Calculated properties

r2SCAN run on NbB₂ (P6/mmm), added Si atom, in a B site, the original B pushed off it finished: magnetic moment of Si = 0 μB, relaxation volume = 19.2 Å³, shortest Si-B distance = 1.95 Å